Simulation summary

GW (G₀W₀@PBEsol) gives rhombohedral sulphur a theoretical smallest direct gap of 3.925 eV and a median optical excitation energy of 7.937 eV. PET-MAD-S 1.6 (machine-learned potential) predicts that Sc3IrRhGe [I4/mmm, No. 139] (remark: doubtful: it relaxed to a cell whose proportions differ from the given one's by over 8%) has a formation energy of -0.96 eV atom⁻¹. PBEsol gives Nb2Mn3Al [Cmmm, No. 65] a formation energy of -0.19 eV atom⁻¹. HSE06 gives Co5CuIn6 [Cmmm, No. 65] (remark: doubtful) a volume of 16.4 A^3/atom. PBEsol+SOC gives VFe3 [I4/mmm, No. 139] (remark: doubtful) an average DOS within approximately ±0.2 eV of the Fermi level of 0.746 states/eV per atom, a largest atomic spin magnetic moment of 2.282 μB and a magnitude of the largest atomic orbital magnetic moment of 0.060 μB. rev-vdW-DF2 gives Au2TeBr6 [R-3, No. 148] (remark: doubtful) a volume of 29.4 A^3/atom. evGW0@r2SCAN predicts that K2H2Te [C2/c, No. 15] has a theoretical smallest direct gap of 5.482 eV. PBEsol predicts that Sr2AuAl [R3m, No. 160] has a formation energy of -0.47 eV atom⁻¹.